Simulation summary

crystal & symmetry & case & theory & remark & result \\
\hline
bare Mo(110) & - & reaction MoCp2H2 → C10H11Mo* + H* (by C-H scission; MoCp2H2 = bis(cyclopentadienyl)dihydridomolybdenum) at a full inhibitor layer of (dimethylamino)trimethylsilane (bound by SiMe3(NMe2) → SiC5H14N* + ½ H2; 2.0 per nm²), 1.54 nm² cell & r²SCAN+rVV10 & the inhibitors move aside, over an unknown barrier & Bader atomic charge of the C atom taking part in the reaction, at the transition state -0.44 e; Bader atomic charge of the H atom taking part in the reaction, at the transition state -0.21 e \\
H$_{12}$Si$_{108}$ model of a-Si:H with 10% H & - & reaction Si-H + H2 → Si-H + H2 of one molecule with one Si-H bond, cleaving one typical 1.5 Å bond, attacked Si center with r_Si–H = 1.50 Å and r_Si–Si = 2.33/2.35/2.48 Å, leaving H coordinated by 1 Si & r²SCAN+rVV10 & this method missed its lab check on reaction energies; a learned potential made the glass; some cells of the glass have a lower form; an exchange, so it measures only a rearrangement of the glass & free energy change of the reaction at 25 °C with the by-product evolved as gas and every gaseous species at 1 bar 0.00 eV; free energy change of the reaction at 400 °C with the by-product evolved as gas and every gaseous species at 1 bar 0.00 eV; free energy change of the reaction at 900 °C with the by-product evolved as gas and every gaseous species at 1 bar 0.00 eV \\
AB-type thermal ALD of Ru on Ru(0001) (A = Ru(EtCp)2, B = CH$_{3}$OH) & - & doses: 10 Pa for 2 s then 100 Pa for 10 s, with 5 s purges & a mean-field microkinetic model on optB88-vdW//rev-vdW-DF2 (worse than guessing on published processes) & this model missed its lab check; the model has no sink for the precursor's carbon, so any that stays limits growth; no growth of Ru, with solid C favoured; that may be false, as this functional puts deposition too far uphill & net growth per cycle (GPC) of Ru at 100 °C 0.00 atoms/nm²; net growth per cycle (GPC) of Ru at 200 °C 0.00 atoms/nm²; net growth per cycle (GPC) of Ru at 300 °C 0.00 atoms/nm²; net growth per cycle (GPC) of Ru at 400 °C 0.00 atoms/nm² \\
amorphous InGaZnO_x (In/Ga/Zn molar ratio 2/1/1) & - & O atom (bonded to 1 In, 1 Ga and 2 Zn; 2.73 Å from the defect) at an O vacancy holding two H (charge 0; as two H on metals; the missing O was bonded to 2 In and 2 Zn; nearest metals Zn at 2.0 Å, In at 2.1 Å, In at 2.2 Å, Zn at 2.5 Å and Zn at 3.4 Å) & DFT-r2SCAN & not checked against measurements; a learned potential made the glass; with the core hole its sign may differ & O 1s XPS binding energy shift (initial-state approximation) referenced to the mean of all O sites in the defect-free film 0.68 eV; O 1s binding energy shift in the initial-state approximation, relative to the same atom without the defect 0.25 eV \\
LaPd2Si2 & I4/mmm & - & DFT-PBEsol & not checked against measurements & Fermi surface area (both spin channels included) 25.8 Å⁻²; average carrier speed at the Fermi level 6.22 ×10⁵ m/s; electronic density of states at the Fermi energy, N(E$_{F}$) 0.505 states/(eV atom) \\
amorphous gallium zinc oxide (Ga:Zn = 5:1 in atomic ratio) with interstitial hydrogen & - & model 5 (174 atoms/cell), Fermi level at E$_{C}$, reservoir ½H$_{2}$ & DFT-r2SCAN & a learned potential made the glass; the activation energy is too high, to judge by measurements & E$_{form}$,min + E$_{mig}$ (long-range), charge +1 0.77 eV \\
gas-phase dissociation SiMe3(SMe) → SiMe2(SMe) + CH3 & - & - & ωB97M-V//ωB97X-D3(BJ) & not checked against measurements & BDE at 0 K 3.94 eV \\
amorphous InGaZnO4 (cooled at 270 K/ps) & - & In atom (bonded to 6 O at 2.05 to 2.28 Å), defect-free, quenched sample 4 & DFT-r2SCAN & such values missed their lab check, which had only other elements; a learned potential made the glass & ¹¹⁵In quadrupole coupling C_Q (eQV_zz/h) -246 MHz; quadrupole asymmetry parameter η 0.54 \\
gas-phase reaction TaHF4 → TaF3 + HF & - & - & transition-state theory on r²SCAN-D4//PBE0-D3(BJ) & not checked against measurements; the saddle lies below the separated products & log10(k∞/s⁻¹) at 200 °C -17.2; log10(k∞/s⁻¹) at 300 °C -11.6; log10(k∞/s⁻¹) at 400 °C -7.8 \\
Ni at the Cu(111)/TaN(0001) coincidence interface with Ta-terminated WC-type TaN & - & solute on an Cu site 1.1 Å from the interface, one per 0.66 nm², 4:3 cell match, 30° rotation, TaN strain -0.6% and -0.6% & DFT-r2SCAN & not checked against measurements; an idealized interface, with no sites tried inside the TaN & segregation energy from substitutional solution in bulk copper (negative when the solute is bound) -0.08 eV \\
gas-phase reaction MoCpH(CO)3 → MoCpH(CO)2 + CO & - & - & ωB97M-V//PBE0-D3(BJ) & this method missed its lab check; a ground state's spin is unsure & bond dissociation enthalpy (BDE) at 298 K 200.6 kJ/mol; Gibbs free energy of reaction at 298 K and 1 bar 156 kJ/mol; Gibbs free energy of reaction at 500 K and 1 bar 125 kJ/mol; Gibbs free energy of reaction at 700 K and 1 bar 95 kJ/mol \\
the gas-phase dissociative electron attachment e⁻ + C2F5Cl → CF2ClCF2⁻ (as loosely held pieces) + F & - & parent molecule: chloropentafluoroethane & CCSD(T)//ωB97X-D3(BJ) & not checked against measurements & 0 K thermochemical threshold energy 2.85 eV \\